Computed values

At the DFT-PBE level, CuBaSi(10-11) surface (P6_3/mmc, #194) shows a surface energy γ of 0.70 J m-2.

At the DFT-PBE level, the (211) surface of A15 Nb3Al (Pm-3n) shows a surface energy γ of 1.98 J m-2.

At the DFT-r2SCAN level, AgPdBa2(001) surface (Amm2, #38) shows a surface energy γ of 0.30 J m-2.

At the DFT-PBE level, the (001) surface of LaTiNb3 (P4/nmm) shows a surface energy γ of 0.67 J m-2.

According to DFT-r2SCAN, PaNdN2Se(011) surface (Pnnm, #58) has a surface energy γ of 0.89 J m-2.

According to r²SCAN+rVV10, the (0001) surface of TlPd2Se3 (P-3m1) has a surface energy γ of 0.27 J m-2.

According to DFT-r2SCAN, AuCaLi(210) surface (F-43m, #216) (remark: perhaps lowered by a distortion) has a surface energy γ of 0.62 J m-2.

At the DFT-PBE level, rock-salt yttrium(II) oxide(311) surface (remark: perhaps lowered by a distortion) shows a surface energy γ of 0.88 J m-2.